Simulation summary

Q: What does r2SCAN give for Ce_Zn-doped Zn₂SnO₄ (P₄₁₂₂) at 3.12% Zn-site occupancy, 7.7×10²⁰ cm⁻³ (periodic supercell, dopant charge state q = 0, site next to 4 O, undoped r2SCAN cell parameters, SOC not included) (remark: not checked against measurements; the relaxation didn't fully converge)?
A: The mean energy of the lowest majority-spin Ce f level in the conduction band (above the valence band edge) is 2.79 eV, the bottom of the lowest majority-spin Ce f level in the conduction band (above the valence band edge) is 2.78 eV, the top of the lowest majority-spin Ce f level in the conduction band (above the valence band edge) is 2.79 eV, the filling of the lowest majority-spin Ce f level in the conduction band is 95 % and the share on Ce of the lowest majority-spin Ce f level in the conduction band is 97 %.

Task: estimate the LAK on r2SCAN geometries result for Ce-substituted In₂O₃ (Ia-3, 6.25% of the In sublattice, dopant concentration 1.9×10²¹ cm⁻³) (neutral dopant in a periodic supercell, site coordinated by 6 O, undoped r2SCAN lattice parameters, site symmetry 2, without SOC) (remark: not checked against measurements; another form is close in energy, and other methods may prefer it; dopant states pin the Fermi level, so the carrier count is an estimate).
Answer: mean energy of the lowest majority-spin Ce f level in the conduction band (above the valence band edge) 3.06 eV, bottom of the lowest majority-spin Ce f level in the conduction band (above the valence band edge) 3.05 eV, top of the lowest majority-spin Ce f level in the conduction band (above the valence band edge) 3.07 eV, filling of the lowest majority-spin Ce f level in the conduction band 70 % and share on Ce of the lowest majority-spin Ce f level in the conduction band 98 %